Simulation summary

HSEsol predicts that Pb3Ag2Zn2P4 in P-3m1 has a calculated band gap of 0.00 eV. rVV10 predicts that triclinic C₁₄H₃₀Cl₂N₄O₈ in P1, no. 1 (at 4 GPa) has a calculated band gap of 4.48 eV. DFT (PBEsol) predicts that trigonal Cu₂CoCrO₄ in P3̄m1, no. 164 (spins parallel) has a calculated band gap of 0.43 eV. DFT (PBEsol) gives orthorhombic Ta₃Rh₅ in Cmmm, no. 65 (+1.2% biaxial strain in the (010) plane) a calculated band gap of 0.00 eV. hybrid DFT (HSE06) predicts that rhombohedral BaPd₂Ga in R3̄m, no. 166 (-1.5% biaxial strain in the (0001) plane) has a calculated band gap of 0.00 eV. B3PW91 predicts that trigonal RbCaSbCl₆ in P312, no. 149 has a calculated band gap of 4.88 eV. hybrid DFT (HSE06) predicts that β-PbO in Pbcm (+3.6% biaxial strain in the (100) plane, other dimensions held) has a calculated band gap of 3.00 eV. Experiment gives unstrained PbO (orthorhombic, Pbcm) a band gap of 2.67 eV (300 K, indirect). HSE06+D3 predicts that monoclinic In₂GaTeSe₂ in Cm, no. 8 (-1% uniaxial strain along [100]) has a calculated band gap of 1.31 eV. DD-RSH-CAM predicts that alpha-SnSe in Pnma, no. 62 has a calculated band gap of 0.96 eV. As measured, it has a band gap of 0.9 eV (Pnma, indirect). SG4 predicts that monoclinic CuAgSbO₃ in Pc, no. 7 (at 5 GPa) has a calculated band gap of 1.17 eV. hybrid DFT (HSE06) gives rhombohedral Ti₃Co₃Al₂ in R32, no. 155 a calculated band gap of 0.00 eV. hybrid DFT (HSE06) gives tetragonal AuSnBi in I4mm, no. 107 a calculated band gap of 0.00 eV. hybrid DFT (HSE06) gives orthorhombic Ca₂VO₄ in Pbam, no. 55 (spins alternating (010) planes) a calculated band gap of 3.18 eV. hybrid DFT (HSE06) gives tetragonal Co₂MnPd in P4/nmm, no. 129 a calculated band gap of 0.00 eV. DFT (PBEsol) predicts that monoclinic ordered Rb₀.₅Na₀.₅PbSb₀.₂₅As₀.₇₅ in Cm, no. 8 (+2% biaxial strain in the (001) plane) has a calculated band gap of 0.20 eV. HSE03 predicts that rhombohedral PtNi₃S₆ in R3, no. 146 has a calculated band gap of 0.00 eV. DFT (r2SCAN) gives orthorhombic HfZrNi₂Au in Cmmm, no. 65 a calculated band gap of 0.00 eV. SCAN gives CaWO4 in I41/a a calculated band gap of 4.48 eV. GW (G₀W₀@r2SCAN) predicts that pyrite-type NiF₂ (spins up-up-down-down) (remark: doubtful: the step to a band edge, which was taken from another method's bands, may not hold here) has a calculated band gap of 6.49 eV. Measurements on NiF2 (P42/mnm) find a band gap of 9.0 eV. MS0 predicts that tetragonal TiNi in P4/nmm, no. 129 has a calculated band gap of 0.00 eV. When TiNi (phase not stated) is measured, the band gap is 0 eV (metallic, no gap). DFT (PBEsol) predicts that monoclinic Cs₄BiAsO₅ in Cm, no. 8 has a calculated band gap of 2.71 eV. GW (G₀W₀@r2SCAN) gives orthorhombic ordered Ga₀.₅Al₀.₅P₀.₅As₀.₅ in Pmm2, no. 25 (-3% biaxial strain in the (001) plane, other dimensions held) a calculated band gap of 1.74 eV. optB86b-vdW predicts that CoAl7 in Fm-3m has a calculated band gap of 0.00 eV. HSE12+SOC gives cubic PtAg₃ in Pm3̄m, no. 221 a calculated band gap of 0.00 eV.